Simulation summary

* NaCl-type indium antimonide: MS2 density of states within about 0.2 eV of the Fermi level 0.630 states/eV per atom, mean Fermi velocity 9.929 10⁵ m/s
* Ta₂ZnSn (Pmmm): LDA density of states within about 0.2 eV of the Fermi level 0.550 states/eV per atom